| Compound | Space group | Functional | Result | observed |
|---|---|---|---|---|
| LiPt2CuH | P4/mmm | r2SCAN | volume 11.1 Å^3/atom | - |
| AgNbO3 | Pm-3m | r2SCAN | highest hole effective mass in any crystal direction 1.85 mₑ; energy separation between the highest and second-highest valence bands at the VBM k-point 0.58 eV; smallest splitting between the lowest and next conduction bands near the conduction band minimum 0.85 eV; minimum splitting between the top two valence bands near the VBM 0.33 eV; splitting between the spin-up and spin-down conduction band minima 0.00 eV; abs(Ev↑ − Ev↓) 0.00 eV | - |
| LaPtSi | P-6m2, hexagonal | r²SCAN+rVV10 | density 9.03 g/cm3; E_hull (compound itself excluded from the hull) 35 meV per atom; cohesive energy 6.25 eV atom⁻¹; DOS(EF) 0.67 per eV per atom | - |
| Ba2GeTe4 | P2_1/m, monoclinic | r2SCAN | net spin moment 0.00 μB/atom | - |
| scheelite-type rubidium perrhenate | - | r²SCAN, of the electrons alone, at long wavelengths | refraction index 1.602; linear birefringence 0.025 | - |
| Tl4SrS3 | I4/mcm, tetragonal | r2SCAN | volume 27.3 Å^3/atom | - |
| Sc3Ti2N5 | R-3m, rhombohedral | r2SCAN | density 4.76 g/cm3; E_hull (compound itself excluded from the hull) 2 meV per atom; cohesive energy 6.63 eV atom⁻¹; DOS(EF) 0.27 per eV per atom | - |
| Ca2Hg | Pnma, orthorhombic | r²SCAN+rVV10 | formation energy from the elements -0.45 eV atom⁻¹ | formation enthalpy = -120 kJ/mol, or -0.415 eV/atom (298 K, Knudsen effusion mass spectrometry) |
| HfTiMoB2 | Amm2, orthorhombic | PBEsol | intrinsic resistivity at 300 K 15.7 micro-ohm cm | - |
| Sr3Tl2I2 | I4/mmm, tetragonal | r²SCAN+rVV10 | formation energy from the elements -1.07 eV atom⁻¹ | - |
| CaGa2As2 | P6_3/mmc, hexagonal | r²SCAN+rVV10 | electron effective mass for density of states calculations 0.525 mₑ; lightest principal electron mass 0.221 mₑ; electron effective mass in the heaviest direction 0.268 mₑ; energy separation to the next conduction band at the CBM 0.19 eV; m*_DOS,h 0.181 mₑ; minimum eigenvalue of the hole effective-mass tensor 0.058 mₑ | - |
| CaLaSnH | P4/nmm, tetragonal | r2SCAN | density 5.01 g/cm3; E_hull (compound itself excluded from the hull) 86 meV per atom; cohesive energy 3.64 eV atom⁻¹; DOS(EF) 0.06 per eV per atom | - |
| Ca2GaAlSi2 | P3m1 | r²SCAN+rVV10 | formation energy from the elements -0.49 eV atom⁻¹ | - |
| Si3Cl4F4 | Cc, monoclinic | r²SCAN+rVV10 | density 2.06 g/cm3; E_hull (compound itself excluded from the hull) 54 meV per atom; cohesive energy 4.29 eV atom⁻¹ | - |
| K3SnS3 | R-3, rhombohedral | r²SCAN+rVV10 | computed VBM–CBM gap 2.58 eV | - |
| Sr3N | P6_3/mcm, hexagonal | r2SCAN | width of the transparency window above the lowest plasmon 0.00 eV; hyperbolic bandwidth 0.00 eV; C* 10; L* colour parameter 50; red–green coordinate a* 10; b* value 0.00 | - |
| CeNiAl | P-62m, hexagonal | r2SCAN | r2SCAN plasma frequency 1.92 eV; electrical resistivity of a square nanowire 8 nm wide at 300 K (r2SCAN) 51.2 micro-ohm cm; phonon contribution to the resistivity at 77 K (Ziman formula, r2SCAN meta-GGA) 15.56 micro-ohm cm; temperature coefficient of resistivity (TCR) due to electron-phonon scattering at 300 K 0.35 % per K; Drude relaxation time at 300 K (r2SCAN) 17.4 fs; resistivity ratio of the least conductive to the most conductive direction at the r2SCAN level 3.29 | - |
| KAg2P | Fddd | HSE06 | computed VBM–CBM gap 1.31 eV | - |
| ScNiGa5 | P4/mmm | r²SCAN+rVV10 | density 6.81 g/cm3; E_hull (compound itself excluded from the hull) -6 meV per atom; cohesive energy 3.95 eV atom⁻¹; DOS(EF) 0.33 per eV per atom | - |
| BaGaH5 | R32, rhombohedral | r2SCAN | formation energy from the elements -0.33 eV atom⁻¹ | - |
| Cs2PdH2 | I4/mmm, tetragonal | PBEsol | volume 25.5 Å^3/atom | - |
| Ba3I5Cl | Imm2, orthorhombic | r²SCAN+rVV10 | formation energy from the elements -2.19 eV atom⁻¹ | - |
| Heusler Ni2TaAl | - | r2SCAN | volume 13.1 Å^3/atom | - |
| TiSnO4 | P2/c, monoclinic | PBEsol | density 5.79 g/cm3 | - |